Simulation summary

The recoil ejection of Mg from the surface of initially clean MgO(100) in which O is replaced by 2 F, 5.7 per square nanometre (kick along the outward normal to the Mg atom, which has 1 Mg-O and 4 Mg-F bonds to the surface and lies 0.16 Å below the highest atom, 1.41 nm² cell at 0 K, one trajectory after a recoil of 13.44 eV) was studied in r2SCAN molecular dynamics, where its force on Mg at 53.37 fs (positive back toward the surface) equals 1.35 eV/Å, its force on Mg at 68.48 fs (positive back toward the surface) equals 0.73 eV/Å and its force on Mg at 82.92 fs (positive back toward the surface) equals 0.37 eV/Å.